Simulation summary

Crystal & System & Method & Remark & Equivalent sphere diameter below which it is more stable than the rutile (P42/mnm) phase (at that phase's density) [nm] \\
\hline
a Wulff-shaped particle of α-PbO2-type (Pbcn) GeO2 & with water at a chemical potential of -1.0 eV from a free molecule's energy at 0 K, from bulk and surface energies alone & r²SCAN on r²SCAN+rVV10 geometries & the same calculation in r2SCAN+rVV10 missed its lab check; rough under about 2 nm & 1.6 \\